{"formula": "AuSn₄SeS₂", "sg": "P2/m", "xc": "r2SCAN", "ω_p [eV]": 4.17, "v_F,rms [×10⁵ m/s]": 7.44, "ρ·λ [×10⁻¹⁶ Ω m²]": 22.8, "smallest principal plasma frequency [eV]": 4.01, "plasma frequency along the direction where it is highest [eV]": 4.27, "ρλ product along the best axis [×10⁻¹⁶ Ω m²]": 20.3}
{"formula": "Ca3PdAg3", "sg": "C2/m", "xc": "r2SCAN", "ω_p [eV]": 3.74, "v_F,rms [×10⁵ m/s]": 5.90, "ρ·λ [×10⁻¹⁶ Ω m²]": 22.4, "smallest principal plasma frequency [eV]": 3.40, "plasma frequency along the direction where it is highest [eV]": 4.24, "ρλ product along the best axis [×10⁻¹⁶ Ω m²]": 18.3}
{"formula": "Pd₅AgSi", "sg": "P4/mmm", "xc": "r2SCAN", "ω_p [eV]": 5.28, "v_F,rms [×10⁵ m/s]": 7.10, "ρ·λ [×10⁻¹⁶ Ω m²]": 13.2, "smallest principal plasma frequency [eV]": 4.60, "plasma frequency along the direction where it is highest [eV]": 5.58, "ρλ product along the best axis [×10⁻¹⁶ Ω m²]": 12.1}
{"formula": "Sc₂Pd₉Te", "sg": "P4/mmm", "xc": "r2SCAN", "ω_p [eV]": 2.96, "v_F,rms [×10⁵ m/s]": 3.19, "ρ·λ [×10⁻¹⁶ Ω m²]": 20.6, "smallest principal plasma frequency [eV]": 1.99, "plasma frequency along the direction where it is highest [eV]": 3.35, "ρλ product along the best axis [×10⁻¹⁶ Ω m²]": 17.0}
{"formula": "Ag9In2Bi", "sg": "P4/mmm", "xc": "r2SCAN", "ω_p [eV]": 6.47, "v_F,rms [×10⁵ m/s]": 10.5, "ρ·λ [×10⁻¹⁶ Ω m²]": 12.9, "smallest principal plasma frequency [eV]": 5.67, "plasma frequency along the direction where it is highest [eV]": 6.83, "ρλ product along the best axis [×10⁻¹⁶ Ω m²]": 11.7}
{"formula": "SrIn₂Sn₆", "sg": "Cmmm", "xc": "r2SCAN", "ω_p [eV]": 5.52, "v_F,rms [×10⁵ m/s]": 9.13, "ρ·λ [×10⁻¹⁶ Ω m²]": 16.0, "smallest principal plasma frequency [eV]": 4.40, "plasma frequency along the direction where it is highest [eV]": 7.19, "ρλ product along the best axis [×10⁻¹⁶ Ω m²]": 10.5}
{"formula": "La₂GaSi₂", "sg": "C2/m", "xc": "r2SCAN", "ω_p [eV]": 2.37, "v_F,rms [×10⁵ m/s]": 4.18, "ρ·λ [×10⁻¹⁶ Ω m²]": 38.6, "smallest principal plasma frequency [eV]": 2.18, "plasma frequency along the direction where it is highest [eV]": 2.55, "ρλ product along the best axis [×10⁻¹⁶ Ω m²]": 32.5}
{"formula": "Zr₆Sn₂O", "sg": "P4/mnc", "xc": "r2SCAN", "ω_p [eV]": 2.25, "v_F,rms [×10⁵ m/s]": 2.60, "ρ·λ [×10⁻¹⁶ Ω m²]": 27.4, "smallest principal plasma frequency [eV]": 2.19, "plasma frequency along the direction where it is highest [eV]": 2.37, "ρλ product along the best axis [×10⁻¹⁶ Ω m²]": 25.0}
{"formula": "Sr₅In", "sg": "Cmmm", "xc": "r2SCAN", "ω_p [eV]": 1.75, "v_F,rms [×10⁵ m/s]": 3.28, "ρ·λ [×10⁻¹⁶ Ω m²]": 57.7, "smallest principal plasma frequency [eV]": 1.59, "plasma frequency along the direction where it is highest [eV]": 1.93, "ρλ product along the best axis [×10⁻¹⁶ Ω m²]": 44.5}
{"formula": "Fe₃Pt₅", "sg": "C2/c", "xc": "r2SCAN", "ω_p [eV]": 4.14, "v_F,rms [×10⁵ m/s]": 4.37, "ρ·λ [×10⁻¹⁶ Ω m²]": 16.3, "smallest principal plasma frequency [eV]": 3.35, "plasma frequency along the direction where it is highest [eV]": 4.50, "ρλ product along the best axis [×10⁻¹⁶ Ω m²]": 13.3}
{"formula": "Sr2Ru2As2N", "sg": "C2/m", "xc": "r2SCAN", "ω_p [eV]": 2.67, "v_F,rms [×10⁵ m/s]": 3.51, "ρ·λ [×10⁻¹⁶ Ω m²]": 26.3, "smallest principal plasma frequency [eV]": 1.39, "plasma frequency along the direction where it is highest [eV]": 3.19, "ρλ product along the best axis [×10⁻¹⁶ Ω m²]": 18.5}
{"formula": "Dy₃Al₂", "sg": "P4₂/mnm", "xc": "r2SCAN", "ω_p [eV]": 1.16, "v_F,rms [×10⁵ m/s]": 1.45, "ρ·λ [×10⁻¹⁶ Ω m²]": 58.1, "smallest principal plasma frequency [eV]": 1.12, "plasma frequency along the direction where it is highest [eV]": 1.24, "ρλ product along the best axis [×10⁻¹⁶ Ω m²]": 54.8}
{"formula": "AuSnTe", "sg": "Pca2₁", "xc": "r2SCAN+rVV10", "ω_p [eV]": 3.68, "v_F,rms [×10⁵ m/s]": 5.29, "ρ·λ [×10⁻¹⁶ Ω m²]": 21.6, "smallest principal plasma frequency [eV]": 3.49, "plasma frequency along the direction where it is highest [eV]": 3.91, "ρλ product along the best axis [×10⁻¹⁶ Ω m²]": 19.8}
{"formula": "NbRuRhGa", "sg": "F4̄3m", "xc": "r2SCAN", "ω_p [eV]": 2.93, "v_F,rms [×10⁵ m/s]": 2.78, "ρ·λ [×10⁻¹⁶ Ω m²]": 17.6, "transport spin polarization P_t [%]": 63}
{"formula": "YPdZn4", "sg": "Cmcm", "xc": "r2SCAN", "ω_p [eV]": 4.94, "v_F,rms [×10⁵ m/s]": 5.89, "ρ·λ [×10⁻¹⁶ Ω m²]": 12.6, "smallest principal plasma frequency [eV]": 4.21, "plasma frequency along the direction where it is highest [eV]": 5.95, "ρλ product along the best axis [×10⁻¹⁶ Ω m²]": 8.86}
{"formula": "ordered CaIn₀.₅Ga₀.₅", "sg": "P4/mmm", "xc": "r2SCAN", "ω_p [eV]": 5.81, "v_F,rms [×10⁵ m/s]": 9.18, "ρ·λ [×10⁻¹⁶ Ω m²]": 13.8, "smallest principal plasma frequency [eV]": 5.39, "plasma frequency along the direction where it is highest [eV]": 6.02, "ρλ product along the best axis [×10⁻¹⁶ Ω m²]": 12.7}